{"formula": "bare TiN(100)", "case": "reaction [C6H5S]* + Mo(CO)6 → [C6H5S]Mo(CO)5* + CO at a full inhibitor layer of benzenethiol (bound by PhSH → C6H5S* + ½ H2; 2.8 per nm²), less one molecule per cell,, 1.78 nm² cell", "xc": "r2SCAN+rVV10", "atoms-in-molecules (AIM) charge of the reacting S atom at the transition state [e]": -0.38, "atoms-in-molecules (AIM) charge of the reacting Mo atom at the transition state [e]": 1.46, "atoms-in-molecules (AIM) charge of the reacting C atom at the transition state [e]": 1.03}